Computed values

Formula	Space group	System	Theory	Remark	Result	measured
TaNbCo6	P4/mmm	-	r²SCAN+rVV10	-	V/N 12 A^3/atom	-
scheelite-type YVO4	I41/a	-	PET-OMAD-S (machine-learned potential)	-	elastic stiffness coefficient c44 61.51 GPa; frequency of the highest optical mode at Γ in the computed cell 818.4 cm⁻¹; ν_VRH 0.317; aggregate compressional wave velocity V_P 6.933 km/s; aggregate shear-wave velocity V_S 3.589 km/s; θ_D from elastic constants 528.5 K	YVO4 (I41/amd): Poisson's ratio = 0.33 (single crystal, Nd-doped)
In4As2NP	Cm	-	DFT-PBEsol	-	V/N 24 A^3/atom	-
V4WCr intermetallic	P4/mmm	-	SevenNet-0 (machine-learned potential)	-	frequency of the highest optical mode at Γ in the computed cell 261.7 cm⁻¹	-
AlGa3P2As2	Cmm2	-	DFT (r2SCAN)	-	aggregate shear-wave velocity V_S 3.472 km/s; θ_D from elastic constants 411.9 K	-
HfZn3 intermetallic	Pm-3m	-	DFT (LDA)	-	near-Fermi-level density of states (DOS, window half-width ≈ 0.2 eV) 0.607 states/eV per atom; ⟨v_F⟩ 4.849 10⁵ m/s	-
lutetium rhodium platinum boride (LuRh2PtB)	P4/mmm	-	PBEsol+U	-	near-Fermi-level density of states (DOS, window half-width ≈ 0.2 eV) 0.058 states/eV per atom	-
calcium iridium silicide (Ca2Ir3Si)	R-3m	-	DFT (r2SCAN)	-	a-axis lattice constant 5.495 Å; c-axis lattice parameter 11.84 Å; ρ_calc 11.03 g/cm³; mean distance to the closest neighbouring atom 2.665 Å	-
Pb3SnS3Se	Cm	-	DFT (r2SCAN)	doubtful	electron effective mass m* 0.16 m_0	-
barium calcium sulfide (BaCa3S4)	Cmmm	-	PET-OMAD-S+D3(BJ) (machine-learned potential)	-	bulk elastic modulus 59 GPa	-
AlIn4PAs4	Imm2	at a pressure of 3 GPa	hybrid DFT (HSE06)	-	V/N 26 A^3/atom	-
hafnium titanium tin carbide (Hf2TiSnC4)	P3m1	-	mTASK	-	calculated direct gap E_g,dir 1.859 eV	-